DFT results

When gaseous In(OAc)⁻ (doublet, anion of: (acetato)indium) is calculated with ωB97X-D3(BJ), the shortest central atom–ligand distance d(In–O) is 2.516 Å, the maximum In–O distance (central atom to ligand) is 2.529 Å and the angle subtended at In by two O atoms is 52 deg. When gaseous In(dmap)3 (dmap: 1-dimethylamino-2-propoxo) is calculated with PBE0-D3(BJ), the shortest In-O bond in the coordination sphere of the central atom is 2.045 Å, the max. In-O bond length (central atom to ligand) is 2.076 Å, the shortest In-N bond in the coordination sphere of the central atom is 2.439 Å, the max. In-N bond length (central atom to ligand) is 2.583 Å, the intrinsic atomic orbital (IAO) charge of the central In atom is 1.15 e and the Bader charge of the central In atom is 1.88 e.